Computed values

Formula  Case  Method  Remark  Core-level Cu 2p3/2 binding energy (from the Fermi level, calibrated to one measured line) [eV]  Core-level Cu 2p3/2 binding-energy shift (relative to the substrate's own line) [eV]
pristine copper (111) substrate  surface Cu atom (bonded to H and 9 Cu, and to Si of the adsorbate; 0.1 Å above the adsorbate-free surface's top heavy atom; one of 2 alike) beside intact adsorbed SiH4, adsorbed at an areal density of 1.14/nm²  PBEsol ΔSCF on r²SCAN+rVV10 geometries  its lab check passed, but had no case like this  933.35  0.54